DFT results

formula  space group  system  theory  remark  result
MgFe$_{2}$Ir$_{4}$Al  P4mm  -  r²SCAN  -  net magnetization 0.00 μB/atom
CuSc$_{2}$O$_{3}$(TeO$_{3}$)  P2$_{1}$/c  -  r²SCAN  -  net magnetization 0.00 μB/atom
Ba$_{8}$Mn$_{8}$O$_{21}$  C2  (010) face  r²SCAN  may be polar  surface energy per unit area 0.98 J/m2
Ni$_{4}$FeGeO$_{8}$  R3m  -  r2SCAN+U  -  ΔE$_{f}$ -1.41 eV per atom
HfTi$_{2}$  P6/mmm  -  r²SCAN  -  K$_{0}$ 105 GPa
MgPNS$_{2}$  Pna2$_{1}$  -  r2SCAN+rVV10  -  computed E$_{g}$ 3.23 eV
ZnNiSb2S5  Pm  -  r2SCAN+rVV10  -  ΔE$_{f}$ -0.37 eV per atom
Cs$_{2}$ErInBr$_{4}$Cl$_{2}$  P2$_{1}$/c  -  r2SCAN+rVV10  -  volume per atom 37.2 A^3/atom
SrMoSiO6  P2/c  no spin  r²SCAN  -  ΔE$_{f}$ -2.80 eV per atom
NiCuAg3  P4/nmm  -  r²SCAN  the magnetic order is undecided  net magnetization 0.00 μB/atom
BaLaV$_{2}$O$_{6}$  P4/mmm  (001) face  r²SCAN  -  surface energy per unit area 1.17 J/m2
ordered Mg$_{0.8}$Hg$_{0.2}$O  P2$_{1}$/m  -  r2SCAN+rVV10  -  crystal density 5.82 g/cm^3; energy relative to competing phases 52 meV per atom; cohesive energy 4.68 eV per atom
Li3Fe(O2)3  P6322  -  r2SCAN+U  -  volume per atom 9.7 A^3/atom
LiCd$_{2}$AlTe$_{4}$  I$\bar{4}$  -  HSE  -  computed direct gap E$_{g}$^dir 2.31 eV; crystal density 4.94 g/cm^3; energy relative to competing phases 5 meV per atom
CrNi$_{2}$Ir  Pnma  -  r²SCAN  -  max. atomic moment 2.36 Bohr magnetons; J$_{s}$ 0.26 T; absolute DOS spin polarization at E$_{F}$ 65 %; energetic preference for ferromagnetism over the lowest-lying alternative ordering 13 meV per magnetic atom
Ti$_{2}$RuAl  P4/mmm  -  GGA-PBEsol  -  shear modulus 51.9 GPa; tensile modulus 141 GPa